Simulation summary

Y2CoMnO6 (space group P21/c) / PBEsol+DMFT / theoretical bandgap 2.37 eV
LaRu2AlO6 (space group Pmn21), hafnium on the lanthanum site, 1 in every 4 substituted / N12 (remark: doubtful: it includes the strain energy of another functional's geometry) / substitutional energy -0.55 eV
(11-20)-oriented MgYPd4Sn2 surface (space group R-3m), d_slab = 11.5 Å / r2SCAN+D3(BJ)-ATM (remark: doubtful: it includes the strain energy of another functional's geometry) / surface formation energy 1.22 J m-2
Mo2S2SeTe (space group P-6m2), neutral antisite selenium on the sulfur sublattice (site 2 of 2), 36 atoms per supercell / HSE06+D3(BJ) / theoretical largest energy gap near the Fermi level 0.732 eV / theoretical highest occupied to lowest unoccupied eigenvalue gap 0.732 eV
Ti2In5 (space group P4/mbm), niobium on the titanium site, 1 in every 8 substituted / BLYP (remark: doubtful: it includes the strain energy of another functional's geometry) / substitutional energy 0.36 eV
Mg2SiO4 (magnesium orthosilicate) (space group Cmc21), hydrogen on the oxygen site (site 1 of 4), 1 in every 24 substituted / r2SCAN meta-GGA / substitutional energy 7.34 eV
(100)-oriented Ag2In2Sn surface (space group P4/mbm), d_slab = 4.1 Å / r2SCAN meta-GGA / E_vac − E_F 3.99 eV
K2MnI5 (space group I4mm) / DFT (PBEsol) (remark: without LO-TO splitting) / maximum zone-center phonon frequency (no LO-TO splitting) 221 cm^-1
VW3N4 (space group Pmm2) / r2SCAN meta-GGA / unit-cell edge length a 2.839 angstrom / length of lattice vector b 5.626 angstrom / lattice parameter c 4.908 angstrom
TaMn2S6 (space group C2/m) / rVV10 / theoretical bandgap 0.00 eV
Hf3V8Mo (space group Cm) / r2SCAN meta-GGA / density of electronic states g(E) within roughly 0.4 eV on either side of the Fermi level 1.593 states/eV per atom
SrPd4In6 (space group I-42m), (001) surface, 10.0 Å film / WC / density of electronic states g(E) within roughly 0.2 eV on either side of the Fermi level 0.594 states/eV per atom
(001)-oriented Zr2ZnN surface (space group Cmcm), d_slab = 8.8 Å / DFT (PBEsol) / E_vac − E_F 3.53 eV
CaMgYZn (space group P4mm) / PET-OMAD-S (machine-learned potential) / elastic stiffness constant C44 33.94 GPa / ν_H 0.259 / longitudinal wave velocity of the polycrystalline aggregate 4.340 km s⁻¹ / transverse acoustic velocity v_T in polycrystalline form 2.476 km s⁻¹ / Debye characteristic temperature from elastic data 279.1 K
VPd2NiGe2 (space group P-4m2), (001) surface, 19.9 Å film / r2SCAN meta-GGA (remark: doubtful) / E_vac − E_F 4.64 eV
HfZr2MoC4 (space group R3m), neutral antisite zirconium on the hafnium sublattice, 32 atoms per supercell / optB86b-vdW (remark: doubtful: the cells may differ in a second way, such as a distortion that only some of them made, so their differences needn't come from the stated change) / density of electronic states g(E) within roughly 0.4 eV on either side of the Fermi level 0.273 states/eV per atom
(10-10)-oriented ZrPtSi surface (space group P63mc), d_slab = 7.3 Å / HSE06 hybrid DFT / density of electronic states g(E) within roughly 0.2 eV on either side of the Fermi level 0.480 states/eV per atom
(010)-oriented Pt7Cu5 surface (space group C2/m), d_slab = 8.1 Å / HSE06 hybrid DFT / theoretical bandgap 0.00 eV
Sr2RuH6 (space group Fm-3m) / TPSS (remark: doubtful: it includes the strain energy of another functional's geometry) / E_f -0.59 eV atom⁻¹
RhTe6Br3 (space group R-3c), selenium on the tellurium site, 4.17% Se-doped / DD-r2SCANH / theoretical largest energy gap near the Fermi level 1.785 eV / theoretical highest occupied to lowest unoccupied eigenvalue gap 1.785 eV
Mn3Ga4 (space group R-3m) / DFT (PBEsol) / elastic stiffness constant C13 64.67 GPa / elastic stiffness constant C33 195.4 GPa / elastic stiffness constant C44 42.52 GPa / largest local magnetic moment (spin contribution) 2.509 μB / ν_H 0.322 / longitudinal wave velocity of the polycrystalline aggregate 4.989 km s⁻¹
MgZn7S7Se (space group P3m1), nitrogen on the sulfur site (site 6 of 7), 1 in every 21 substituted / DFT (PBEsol) / theoretical largest energy gap near the Fermi level 1.673 eV / theoretical highest occupied to lowest unoccupied eigenvalue gap 0.000 eV
(001)-oriented YScSb2 surface (space group Pmmn), d_slab = 8.4 Å / DFT (PBEsol) / theoretical bandgap 0.00 eV
FeNi2 (space group P-62m), neutral interstitial hydrogen, 27 atoms per supercell / r2SCAN+rVV10 / density of electronic states g(E) within roughly 0.4 eV on either side of the Fermi level 0.762 states/eV per atom / spin polarization near the Fermi level -64.14 % / total magnetic moment per cell 37.62 μB / largest local magnetic moment (spin contribution) 3.020 μB
Sr3GeO5 (space group I4/mcm), In substituting for Ge, 1 in 4 / mBJ / total magnetic moment per cell 1 μB / largest local magnetic moment (spin contribution) 0.241 μB
Co6ZrSi4 (space group P-6m2), neutral antisite silicon on the cobalt sublattice (12-fold site), 33-atom cell, chemical potentials of the pure elements / HSE06 hybrid DFT (remark: doubtful: it includes the strain energy of another functional's geometry) / E_form 0.55 eV
(11-20)-oriented Nb2CN surface (space group P3m1), d_slab = 4.6 Å / HISS / density of electronic states g(E) within roughly 0.2 eV on either side of the Fermi level 0.355 states/eV per atom
Mg5LaY2 (space group I4/mmm), (100) surface, 5.3 Å film / HISS / theoretical bandgap 0.00 eV
ZrCuSn (space group P31m) / r2SCAN meta-GGA / unit-cell edge length a 6.554 angstrom / lattice parameter c 4.572 angstrom
Hf2ZrN2O3 (space group Amm2) / DFT-LDA / theoretical bandgap 2.92 eV
Pb8S5Se3 (space group Pm), neutral Se vacancy (site 3 of 3), 32-atom cell, from the pure elements / DFT-LDA (remark: doubtful: it includes the strain energy of another functional's geometry) / E_form 2.48 eV
Zr2TiSnS2Se6 (space group P1) / HSE06+D3(BJ) / E_f -1.21 eV atom⁻¹